Compound & Space group & System & Functional & Result \\
\hline
Sc$_{3}$FeO & Pm$\bar{3}$m & -1% biaxial strain in the (111) plane & SOGGA11 & density of states within about 0.2 eV of the Fermi energy 1.186 states/eV per atom; spin polarization near E$_{F}$ 19.50 %; max. atomic spin moment m$_{s}$ 2.111 μB; strain energy E$_{s}$ 2.656 meV atom⁻¹; mean in-plane stress (negative in compression) -1.989 GPa \\
Ta5Hg & P4/mmm & on the lattice of Zr5Hg & WC & density of states within about 0.2 eV of the Fermi energy 1.214 states/eV per atom \\
La$_{2}$YO$_{3}$ & P$\bar{3}$m1 & -2.4% biaxial strain in the (0001) plane & r²SCAN & density of states within about 0.2 eV of the Fermi energy 0.451 states/eV per atom; strain energy E$_{s}$ 9.304 meV atom⁻¹; mean in-plane stress (negative in compression) -4.320 GPa \\
Mg$_{2}$Pt$_{6}$C & Fm$\bar{3}$m & on the lattice of Mg2Rh6C & GGA-PBEsol & density of states within about 0.2 eV of the Fermi energy 0.134 states/eV per atom \\
copper(II) hexafluorotitanate (CuTiF$_{6}$) & Fm$\bar{3}$m & - & MS1 & density of states within about 0.2 eV of the Fermi energy 0.469 states/eV per atom; spin polarization near E$_{F}$ -100 %; max. atomic spin moment m$_{s}$ 0.834 μB \\
PdNiGe & P4/nmm & +0.5% uniaxial strain along [110] & TASK & density of states within about 0.2 eV of the Fermi energy 0.151 states/eV per atom \\
Zr$_{3}$C$_{2}$ & P$\bar{3}$m1 & - & vdW-DF2 & density of states within about 0.2 eV of the Fermi energy 0.573 states/eV per atom \\
YAu2Ga3 & P6/mmm & on the lattice of YRh2Ga3 & MS0 & density of states within about 0.2 eV of the Fermi energy 0.262 states/eV per atom \\
SrAlPt$_{2}$Ga$_{4}$ & Amm2 & on the lattice of SrMgPt2Ga4 & TPSS & density of states within about 0.2 eV of the Fermi energy 0.376 states/eV per atom \\
cubic Laves phase NbCr$_{2}$ & - & -1.6% uniaxial strain along [001] & HISS+SOC & density of states within about 0.2 eV of the Fermi energy 0.558 states/eV per atom; strain energy E$_{s}$ -1.198 meV atom⁻¹; uniaxial stress (tension positive) 3.075 GPa \\
HfZrAsP & R3m & - & HISS & density of states within about 0.2 eV of the Fermi energy 0.077 states/eV per atom \\
CdB & R$\bar{3}$m & on the lattice of MgB & GGA-PBEsol & density of states within about 0.2 eV of the Fermi energy 0.251 states/eV per atom; ⟨v$_{F}$⟩ 9.720 10⁵ m/s; intraband plasma frequency ω$_{p}$ (isotropic average) 8.293 eV; bare in-plane plasma frequency ω$_{p}$,ab 8.499 eV; intraband plasma energy for polarisation parallel to the c axis 7.864 eV; ρ$_{0λ}$ averaged over transport directions 9.156 10⁻¹⁶ Ω m² \\